A two-dimensional crystal of GeSb₂Se₂Te₂ (in-plane εxx = εyy = -0.75%) was studied in TPSS (remark: doubtful), where its ionization potential equals 5.65 eV.
B3 titanium(III) nitride was studied in GFN1-xTB (tight binding), where its shear modulus (Hill average) equals 48.97 GPa, its Young's modulus (Hill average) equals 136.6 GPa and its energy relative to the rocksalt structure equals 92.53 meV/atom. Measurements on TiN (Fm-3m) find a shear modulus of 210 GPa (polycrystal, 298 K) and a Young's modulus of 343 GPa.
Within HSE06@PBE, cubic LaAlO3 [Pm-3m] (-2.25% biaxial strain in the (001) plane) is found to have a theoretical band gap of 4.70 eV. Experimentally, unstrained LaAlO3 (perovskite, R-3c) has a band gap of 5.6 eV.
Within GFN1-xTB (tight binding), HfTi5C3N3 [Cm] (+3.6% biaxial strain in the (100) plane, other dimensions held) is found to have an energy relative to the unstrained cell of 39.45 meV/atom and a mean in-plane stress, positive in tension of 15.67 GPa.
Within r2SCAN, Al3As2Sb [P3m1] (-0.5% biaxial strain in the (0001) plane) is found to have a lattice constant a of 4.100 Å, a lattice constant c of 20.45 Å, a density of 3.933 g/cm³, a mean distance to the nearest neighbour of 2.501 Å, a shortest distance from Sb to its first shell of neighbours of 2.587 Å and a longest distance from Sb to its first shell of neighbours of 2.669 Å.
Within mBJ, Bi₂FeAlO₆ [#146] (biaxially strained by +3% in the (0001) plane) (remark: not the ground state) is found to have a largest spin moment on one atom of 4.119 μB.
InAuO [#67] was studied in r2SCAN, where its density of states within about 0.2 eV of the Fermi level equals 0.068 states/eV per atom.
CoPt₃SiGe₃ [#6] was studied in PBEsol, where its mean distance from the Pt site to its 10 nearest neighbours equals 2.685 Å.